First-principles data

Within r2SCAN + T-matrix and Boltzmann transport, interstitial F in 4H-SiC (space group P63mc) (4H polytype, charge -1, no free-carrier scattering, averaged over directions) (remark: this method missed its lab check on dopants that give free carriers; the defect's scattering is probably a little low) is found to have a number density of defects degrading the 300 K lattice thermal conductivity by 10% of 1.9e+19 cm^-3 and a number density of defects degrading the 300 K lattice thermal conductivity by 50% of 3.1e+20 cm^-3.